crystal & symmetry & case & theory & remark & result \\
\hline
the intermediate in the aqueous oxidation of the Si-Si bond of SiH2(SiH3)-SiH3 (a cluster model of silicon) by H2O2 & - & 3 further explicit waters, etchant at 1 mol/L, multistep oxidation; at this point: with the bond whole & B3LYP-D4/C-PCM & - & interatomic distance r(Si-Si) for the bond to the departing group 2.365 Å \\
amorphous In-Ga-Zn oxide (In:Ga:Zn = 1:2:1) & - & O atom (bonded to 2 In and 2 Zn; 3.38 Å from the defect) at an O vacancy holding one H (charge -1; as H on metal; the missing O was bonded to 1 In, 2 Ga and 1 Zn; nearest metals Ga at 1.8 Å, In at 2.0 Å, In at 2.2 Å, Zn at 2.5 Å and In at 3.2 Å) & r2SCAN & such values missed their lab check; a learned potential made the glass; the structure isn't a minimum in HSE06; metals trap two of the electrons, and in HSE06 such forms are almost never as stable as charge +1; the sign means little, as η is near 1 & oxygen-17 quadrupolar coupling C_Q -1.78 MHz; quadrupole asymmetry parameter η 0.96 \\
bare Ru(0001) surface & - & reaction Ru(EtCp)2 → C14H17Ru* + H* (by C-H scission; Ru(EtCp)2 = bis(ethylcyclopentadienyl)ruthenium) at a full inhibitor layer of (dimethylamino)trimethylsilane (bound by SiMe3(NMe2) → SiC5H14N* + ½ H2; 1.9 per nm²), surface cell area 1.57 nm², p = 10 Pa & transition-state theory on rev-vdW-DF2//r²SCAN+rVV10 & not checked against measurements; assumes that the H is carried off; from a constrained structure, not a true saddle; the inhibitors move aside, over an unknown barrier; the top may be a constrained point on the way into the layer; with estimated vibrations & log10 of the net rate per site in s⁻¹ at 150 °C, ignoring competing reactions -2.7; log10 of the net rate per site in s⁻¹ at 250 °C, ignoring competing reactions -2.6; log10 of the net rate per site in s⁻¹ at 350 °C, ignoring competing reactions -2.5 \\
polar orthorhombic (Pca21) HfO2 with Ti on 3.12% of the cation sites & - & stress-free, one quasi-random Hf31TiO64 cell, single domain, axis 1 the long one and 3 along the polarization as counted from fluorite & HSE06 & not checked against measurements & elastic stiffness constant C44 97 GPa; elastic stiffness constant C55 84 GPa; elastic stiffness constant C66 132 GPa \\
c-silicon & - & complex of zinc on a lattice site and the carbon interstitial, charge -1, spin 1/2, about C2v symmetry, nucleus: Si with 1 C at 1.80 Å and 3 Si at 2.33 to 2.46 Å, 1.8 Å from the atom with the most spin, mean of 2 alike & r²SCAN on HSE06 geometries & a lower, rearranged state exists & Voronoi spin population of the atom 0.005 electrons \\
amorphous In-Ga-Zn oxide (In:Ga:Zn = 5:1:3) & - & Zn atom (bonded to 4 O; 2.45 Å from the defect) at interstitial H (charge -1; as a hydroxyl; nearest metals Zn at 2.4 Å, Zn at 2.5 Å, In at 2.5 Å, In at 2.9 Å and In at 3.3 Å) & r2SCAN & not checked against measurements; a learned potential made the glass; it may ionize in a larger cell; metals trap two of the electrons, and in HSE06 such forms are almost never as stable as charge +1; includes a lasting rearrangement of the glass; without the cell's charged background, about 0.2 eV higher per unit of positive charge; with the core hole its sign may differ & initial-state Zn 1s binding energy relative to the average for zinc in the defect-free film 0.36 eV; Zn 1s binding energy shift without final-state effects, relative to the same atom in the absence of the defect 0.14 eV \\
α-quartz silicon dioxide & #154 & complex of magnesium on the silicon site and sulfur on the oxygen site, charge +2, atom: S with 2 O at 1.60 to 1.61 Å and 1 Si at 2.45 Å, part of the defect & r2SCAN & - & ground-state Bader charge of S 1.24 e \\
reaction AlH(N(CH3)2)2* → AlH(N(CH3)2)* + N(CH3)2* on Al/Sc-terminated Al3Sc(111) & - & - & r²SCAN+rVV10//rev-vdW-DF2 & the same calculation in rev-vdW-DF2 missed its lab check & forward activation barrier from the adsorbed reactant 0.74 eV; E_TS relative to the gas-phase reactant -1.50 eV \\